Computed values

- bare TiN(100) surface, surface Ti atom (bonded to 5 N, and to O of the adsorbate; 0.1 Å above the adsorbate-free surface's top heavy atom) beside intact adsorbed benzaldehyde, surface coverage 0.86 nm⁻²: RPBE ΔSCF on r2SCAN+rVV10 geometries (remark: its lab check passed, but had no case like this) core-level Ti 2p3/2 binding-energy shift (relative to the substrate's own line) 0.62 eV
- clean C54-TiSi2(001), surface Ti atom (bonded to 8 Si, and to S of the adsorbate; level with the adsorbate-free surface's top heavy atom) beside intact adsorbed thiophene, surface coverage 0.64 nm⁻²: RPBE ΔSCF on r2SCAN+rVV10 geometries (remark: its lab check passed, but had no case like this; the thin slab distorts; the surface is metastable, as it has a lower form) core-level Ti 2p3/2 binding-energy shift (relative to the substrate's own line) 0.47 eV